Compound & Symmetry & System & Method & Remark & Result \\
\hline
zinc-blende InP & F-43m & interstitial P, charge 0, spin 1/2, about Cs symmetry, nucleus: In with 4 P at 2.45 to 2.60 Å, 2.45 Å from the atom with the most spin & HSE & - & net spin on the atom (in its Voronoi cell) 0.008 electrons; net s spin on the atom (in its PAW sphere) -0.004 electrons; net p spin on the atom (in its PAW sphere) -0.009 electrons; net d spin on the atom (in its PAW sphere) 0.013 electrons \\
interstitial hydrogen in amorphous gallium zinc oxide (Ga:Zn = 2:1) & - & averaged over 9 sites with the hydroxyl O coordinated by 1 Ga and 1 Zn & HSE & a learned potential made the glass; not checked against measurements & lowest single-hop barrier (charge +1, the proton moves to another O) 0.92 eV \\
bare W(110) slab & - & reaction MoF6 → MoF5* + F* at a full inhibitor layer of 3-hexyne (bound by hexyne → C6H9* + ½ H2; 3.4 per nm²), 1.48 nm² slab cell, gas phase at 10 Pa & transition-state theory on rev-vdW-DF2//r2SCAN+rVV10 & not checked against measurements; each molecule is taken to wait as the bound ion; from a constrained structure, not a true saddle; its electronic state is in doubt; the adsorbed precursor is ionized, so this holds only at about one per cell; with estimated vibrations & Arrhenius activation energy of the reaction from the adsorbed state (400 °C) 0.73 eV; log10 of the rate constant of the reaction from the adsorbed state in s⁻¹ (400 °C) 6.5; log10 of the forward rate per site in s⁻¹, ignoring the reverse reaction (400 °C) 2.4 \\
amorphous In-Ga-Zn oxide (In:Ga:Zn = 2:2:1) & - & In atom (bonded to 6 O; 3.54 Å from the defect) at interstitial H (charge -1; as H on metal; nearest metals Ga at 1.6 Å, Ga at 2.4 Å, Zn at 2.5 Å, Zn at 3.0 Å and In at 3.5 Å) & HSE06 on r2SCAN geometries & such values missed their lab check, which had only other elements; a learned potential made the glass; usually not the lowest form at this charge; includes a lasting rearrangement of the glass & quadrupole coupling C_Q of ¹¹⁵In 296 MHz \\
sinoite (disilicon dinitride oxide) & - & complex of oxygen-site fluorine and an oxygen monovacancy, charge +1, atom: N with 3 Si at 1.68 to 1.75 Å, 2.7 Å from the defect & r2SCAN ΔSCF & such values missed their lab check & core-level N 1s binding-energy shift (relative to the perfect crystal) 1.00 eV; initial-state part of the N 1s shift (relative to the perfect crystal) 1.02 eV; final-state (screening) part of the N 1s shift (relative to the perfect crystal) -0.02 eV \\
the reaction Rh(C2H5)(PF3)2* → Rh(C2H4)(PF3)2* + H* on Al/Rh-terminated RhAl(110) & - & - & RPBE//rev-vdW-DF2 & - & activation barrier from the adsorbed reactant 0.91 eV \\
amorphous InGaZnO4 (cooled at 3 K/ps) & - & 96 O atoms, defect-free, quenched sample 5 & LAK on r2SCAN geometries & such values missed their lab check; a learned potential made the glass & mean size of the quadrupole coupling C_Q of ¹⁷O (over all) 3.51 MHz; mean size of the quadrupole coupling C_Q of ¹⁷O (over the 50 bonded to 3 metals) 4.23 MHz; mean size of the quadrupole coupling C_Q of ¹⁷O (over the 45 bonded to 4 metals) 2.75 MHz \\
monoclinic HfO2 & P21/c & Te on O's site, on the O site with 3 Hf neighbours at a mean 2.08 Å, net spin 0 μB at charge 0 and 1 μB at charge -1 & DD-r2SCAN & such values missed their lab check & vertical photoionization energy (electron release from charge -1) 1.73 eV \\
AlN in the wurtzite structure & - & (0001) film with εxx = εyy = 0% in the film plane, all dipoles reversed together via the layered hexagonal structure & HSE06 on r2SCAN+rVV10 geometries & - & calculated band gap (at the transition state) 5.02 eV \\
nickel monosilicide & No. 62 & free-standing (100) slab, 1.79 nm thick,, 28 atomic layers, Si termination top and bottom, bulk-truncated d12(Si–Ni) = 0.87 Å & PBEsol on rescaled r2SCAN geometries & not checked against measurements & excess energy over the bulk crystal (0 K) 0.202 eV/atom; excess energy per nominal surface area (0 K) 2.45 J/m² \\
step Al(CH₃CH(CH₂)CH₃)Cl₂* → AlCl₂* + CH₃CH(CH₂)CH₃* on the Al/Co-terminated CoAl(110) surface & - & - & rev-vdW-DF2 & this method puts whole depositions too far uphill & reaction energy (each species adsorbed separately) -0.21 eV \\
the reaction Al(CH3CH(CH2)CH3)3* + ScCl3* → Al(CH3CH(CH2)CH3)3Cl* + ScCl2* on Al/Sc-terminated Al3Sc(111) & - & - & optB88-vdW//rev-vdW-DF2 & the same calculation in rev-vdW-DF2 missed its lab check; only an estimate, as no saddle converged & activation barrier from the separately adsorbed reactants 1.03 eV \\
an O vacancy near the interface of amorphous SiO2 on amorphous InGaZnO4 & - & 2.2 Å into the amorphous InGaZnO4 from interface 2, total charge 0, reaction: the O vacancy + H2 → 2 H on its cations & r2SCAN + transition-state theory with a kT/h prefactor & one path at one site in one model; an end point may not be fully relaxed; the products have a lower arrangement; not checked against measurements & log10 of the zero-point-corrected reverse rate per second (at 125 °C) -1.1; log10 of the zero-point-corrected reverse rate per second (at 400 °C) 4.8 \\
N on O's site near the interface of amorphous Al2O3 on amorphous InGaZnO4 & - & 2.7 Å into the amorphous InGaZnO4 from interface 2 & HSE & one site in one model; includes a wider rearrangement of the stack; an unsure charge correction; this method missed its lab check & transition level above valence band of amorphous InGaZnO4 (+3/+2) 1.49 eV \\
amorphous InGaZnO_x (In/Ga/Zn molar ratio 2/1/3) & - & In atom (bonded to 6 O; 3.04 Å from the defect) at an O vacancy holding two H (charge 0; as two H on metals; the missing O was bonded to 1 In and 2 Zn; nearest metals Zn at 2.2 Å, In at 2.2 Å, Zn at 2.4 Å, In at 2.9 Å and Zn at 3.2 Å) & HSE06 on r2SCAN geometries & such values missed their lab check, which had only other elements; a learned potential made the glass & quadrupole coupling C_Q of ¹¹⁵In -259 MHz \\
anatase TiO2 with 1 Lu for Ti and 1 Ta for Ti in 8 formula units & - & lowest arrangement found, stress-free, space group P2, the ideal anatase cell's axes a ≤ b & r2SCAN+rVV10 & not checked against measurements; its symmetry isn't settled & lattice constant a 3.831 Å; lattice constant b 3.831 Å; lattice constant c 9.784 Å; volume per formula unit 35.91 Å³; largest deviation of a cell angle from 90° 0.1 degrees \\
amorphous Ta₂O₅ sandwiched between TiN(001) electrodes with 5.2 additional O atoms/nm² & - & Ti atom (bonded to 1 O at 1.80 Å and 5 N at 2.13 to 2.35 Å; in the electrode's outer plane) in a stack & LAK ΔSCF on r2SCAN geometries & atoms' shifts narrowly missed their lab check; one small model of the interface & core-level Ti 2p3/2 binding energy (from the Fermi level, calibrated to one measured line) 456.03 eV; core-level Ti 2p binding-energy shift (relative to the mean line inside the electrode) 1.11 eV \\
phosphorus substituting for nitrogen at the 180-degree domain wall on (112̄0) in wurtzite AlN & - & armchair IDB, q = 0, 107 Å² of boundary per defect & LDA on r2SCAN+rVV10 geometries & not checked against measurements & binding energy to the wall (positive if they attract) 0.025 eV; size of its energy difference between the two domains 0.000 eV \\
gas-phase dissociative electron attachment e⁻ + SiMe2(NiPr2) → SiMe(NiPr2) + CH3⁻ & - & - & B2GP-PLYP-D3(BJ)//ωB97X-D3(BJ) & not checked against measurements & thermochemical threshold energy at 0 K 2.07 eV \\
bare Mo(110) slab & - & reaction [C5H7O2]* + Mo(CO)6 → [C5H7O2]Mo(CO)5* + CO at a full inhibitor layer of acetylacetone (enol) (bound by Hacac → C5H7O2* + ½ H2; 3.3 per nm²), A = 1.54 nm² per cell & optB88-vdW//r2SCAN+rVV10 & not checked against measurements & reaction energy (from the separated reactants to the adsorbed products) 0.93 eV; reaction energy (from the separated reactants to the separated products) 0.96 eV \\
hydroxylated α-cristobalite SiO₂(101) (single silanols, 4.9 OH/nm²) & - & gain peak (mostly the symmetric C-H stretch of CH3 bonded to C) in the infrared difference spectrum (after less before, reacting groups only, field normal to the surface, 20 cm-1 line width) of the step O-H* + Mo(NtBu)2(NMe2)2 → O-Mo(NtBu)2(NMe2)* + HNMe2, in-plane cell area of 1.6 nm² & r2SCAN+rVV10 & not checked against measurements; the product may have lower forms & infrared intensity gained (per cell, as that of one line of the same height) 46 km/mol \\
gas-phase reaction YCl3(OMe2) → YCl3 + Me2O & - & - & a collision-limit estimate on ωB97M(2)//PBE0-D3(BJ) & not checked against measurements & log10 of an upper bound on the high-pressure rate constant in s⁻¹ (200 °C) 1.8; log10 of an upper bound on the high-pressure rate constant in s⁻¹ (300 °C) 4.6; log10 of an upper bound on the high-pressure rate constant in s⁻¹ (400 °C) 6.5 \\
reaction hfac* + O* → CF3C(O)CC(CF3)O* + OH* on Ir(111) & - & hfac: hexafluoroacetylacetonate & harmonic transition-state theory on optB88-vdW//rev-vdW-DF2 & the same calculation in rev-vdW-DF2 missed its lab check on barriers & log10 of the forward rate constant in s⁻¹ (200 °C, per site at unit coverages) 2.4; log10 of the forward rate constant in s⁻¹ (300 °C, per site at unit coverages) 4.3; log10 of the forward rate constant in s⁻¹ (400 °C, per site at unit coverages) 5.7; log10 of the backward rate constant in s⁻¹ (300 °C, per site at unit coverages) 4.9 \\
parallel bilayer of CdBr2 on InSe midway between AbbA BcA and AbbA CaB stacking & - & registry given bottom first, anions in caps, strained to a shared lattice constant a & rev-vdW-DF2 & not checked against measurements & electrostatic potential step (vacuum above minus below) 57.3 mV \\